Calculated properties

InScTe2 (space group R3m) | HSE06 | calculated band gap: 0.00 eV
Fe4InGa (space group P-3m1), 2 + 2 superlattice | TASK | calculated band gap: 0.00 eV